Simulation summary

Calculations on Cu3Mg2P [R-3m] with PBEsol yield an electronic density of states near the Fermi level (within about 0.2 eV) of 0.261 states/eV per atom, a shear modulus (VRH average) of 58.55 GPa, a Hill-averaged Young's modulus of 148.1 GPa, an elastic stiffness coefficient c11 of 192.5 GPa, an elastic stiffness coefficient c12 of 63.67 GPa and an elastic stiffness coefficient c13 of 58.31 GPa.